r2SCAN+rVV10 predicts that the (100) surface of MgZnSe2 in P-4m2 (ending in MgSe over ZnSe, from the bulk band edges) has an electron affinity of 3.58 eV.
r2SCAN+rVV10 predicts that the (01-120) face of ordered Mg₀.₂Cd₀.₈Te in R3m, rhombohedral (MgCd₄Te₅ termination above MgCd₄Te₅, from the bulk band edges) has an electron affinity of 4.20 eV.
HSE06 gives the (0 1 1) face of NaNb₃O₈ in Ibam, orthorhombic (O termination above O, from the bulk band edges) an electron affinity of 5.30 eV.
HSE06 gives the (101) surface of Be2SnSiP4 in I-4 (ending in P over Be and P, from the bulk band edges) an electron affinity of 3.94 eV.
HSE06 gives the (0 1 0) face of ZnAs in Pbca, orthorhombic (Zn termination above As, from the bulk band edges) an electron affinity of 3.97 eV.
HSE06 predicts that the (110) surface of Cs2RbBiF6 in Fm-3m (ending in 2 F over Cs2RbBiF2, from the bulk band edges) has an electron affinity of 0.24 eV.
r2SCAN+rVV10 gives the (011) surface of Ba2SiTe2Se2 in P21/m (ending in BaTe over Se, from the bulk band edges) an electron affinity of 2.63 eV.
HSE06 gives the (010) surface of TiVO4 in Cm (ending in TiVO4 over TiVO4, from the bulk band edges) an electron affinity of 4.45 eV.
r2SCAN gives the (001) surface of Ag2B2SeS3 in C2 (ending in S over B, from the bulk band edges) an electron affinity of 3.73 eV.
r2SCAN gives the (11-20) surface of Ba2BiSbO6 in R-3 (ending in half a plane of O over O, from the bulk band edges) an electron affinity of 2.83 eV.
r2SCAN+rVV10 predicts that the (01-11) face of Cs₂CeCl₆ in P-3m1, trigonal (2 Cl termination above Cl, from the bulk band edges) has an electron affinity of 5.95 eV.
r2SCAN+U predicts that the (1 0 0) face of Zn₂MnTa₂O₈ in C2/c, monoclinic (Zn termination above O, from the bulk band edges) has an electron affinity of 1.80 eV.